1. CuGaO (space group C2/m, No. 12): r2SCAN meta-GGA energy of formation -1.2 eV/atom
2. ZnMo2O6 (space group P321): r2SCAN meta-GGA energy of formation -1.9 eV/atom